First-principles data

Crystal & Space group & Case & Method & Result \\
\hline
ordered WS$_{0.5}$Se$_{1.5}$ & Pmn2$_{1}$ & freestanding sheet, number of layers: 1 & r²SCAN+D3(BJ) & mean distance to the closest neighbouring atom 2.468 angstrom; height difference Δz between the highest and lowest atoms 3.384 angstrom; unit-cell parameter a 3.269 angstrom; lattice parameter b 5.658 angstrom \\
B2 TiCo(110) slab & Pm-3m & 8.4 Å thick & PBE & mean distance to the closest neighbouring atom 2.481 angstrom; distance between the top and bottom atomic planes of the slab 6.410 angstrom; shortest interatomic distance 2.380 angstrom \\
Ga$_{2}$InN$_{3}$(10-10) slab & P-3m1 & 10.7 Å thick & PBEsol & mean distance to the closest neighbouring atom 1.950 angstrom; distance between the top and bottom atomic planes of the slab 10.17 angstrom; shortest interatomic distance 1.868 angstrom \\
rutile tungsten dioxide(001) slab & - & 4.1 Å thick & PBE & mean distance to the closest neighbouring atom 1.958 angstrom; distance between the top and bottom atomic planes of the slab 2.560 angstrom; shortest interatomic distance 1.953 angstrom \\
HfTiC2 & R-3m & (11-20) surface, 6.4 Å film & PBE & mean distance to the closest neighbouring atom 2.063 angstrom; distance between the top and bottom atomic planes of the slab 4.682 angstrom; shortest interatomic distance 2.022 angstrom \\
Si$_{2}$CGe(10-10) slab & P6$_{3}$mc & 11.8 Å thick & PBEsol & mean distance to the closest neighbouring atom 2.024 angstrom; distance between the top and bottom atomic planes of the slab 12.26 angstrom; shortest interatomic distance 1.826 angstrom \\
orthorhombic lanthanum scandate(100) slab & - & 8.7 Å thick & PBEsol & mean distance to the closest neighbouring atom 2.109 angstrom; distance between the top and bottom atomic planes of the slab 7.489 angstrom; shortest interatomic distance 1.990 angstrom \\
scandium oxide (Sc$_{2}$O$_{3}$) & R3m & (11-20) surface plane, 5.1 Å thick & PBEsol & mean distance to the closest neighbouring atom 1.969 angstrom; distance between the top and bottom atomic planes of the slab 4.242 angstrom; shortest interatomic distance 1.924 angstrom \\
ordered InSe$_{0.5}$S$_{0.5}$ & P3m1 & freestanding sheet, 3 monolayers & PBE+D3(BJ) & mean distance to the closest neighbouring atom 2.593 angstrom; height difference Δz between the highest and lowest atoms 21.63 angstrom; avg. interlayer spacing 8.178 angstrom \\
MgZnSSe & P3m1 & (11-20) surface, 8.0 Å film & r2SCAN & mean distance to the closest neighbouring atom 2.367 angstrom; distance between the top and bottom atomic planes of the slab 6.726 angstrom; shortest interatomic distance 2.244 angstrom \\
TiW$_{5}$(010) slab & Cmmm & 20.2 Å thick & PBE & mean distance to the closest neighbouring atom 2.713 angstrom; distance between the top and bottom atomic planes of the slab 17.92 angstrom; shortest interatomic distance 2.669 angstrom \\
Pt2GeSi & Pmn21 & (100) surface, 5.5 Å film & PBEsol & mean distance to the closest neighbouring atom 2.411 angstrom; distance between the top and bottom atomic planes of the slab 3.812 angstrom; shortest interatomic distance 2.370 angstrom \\